Simulation summary

When Ga2Ti7 (No. 164) is calculated with r²SCAN, the imaginary part of the interband dielectric function at 0.5 eV is 65, the imaginary part of the interband dielectric function at 0.75 eV is 49, the imaginary part of the interband dielectric function at 1 eV is 35, the imaginary part of the interband dielectric function at 1.25 eV is 28, the imaginary part of the interband dielectric function at 1.5 eV is 25 and the imaginary part of the interband dielectric function at 2 eV is 23. When SnAu2La2 (No. 127) is calculated with r²SCAN, the imaginary part of the interband dielectric function at 0.5 eV is 45, the imaginary part of the interband dielectric function at 0.75 eV is 35, the imaginary part of the interband dielectric function at 1 eV is 33, the imaginary part of the interband dielectric function at 1.25 eV is 32, the imaginary part of the interband dielectric function at 1.5 eV is 25 and the imaginary part of the interband dielectric function at 2 eV is 18. When Sn3PtIrRhLa3 (No. 174) is calculated with r²SCAN, the imaginary part of the interband dielectric function at 3 eV is 16 and the imaginary part of the interband dielectric function at 5 eV is 9.7. When Pt9CaSr2 (No. 166) is calculated with r²SCAN, the imaginary part of the interband dielectric function at 0.5 eV is 70, the imaginary part of the interband dielectric function at 0.75 eV is 46, the imaginary part of the interband dielectric function at 1 eV is 49, the imaginary part of the interband dielectric function at 1.25 eV is 37, the imaginary part of the interband dielectric function at 1.5 eV is 37 and the imaginary part of the interband dielectric function at 2 eV is 21.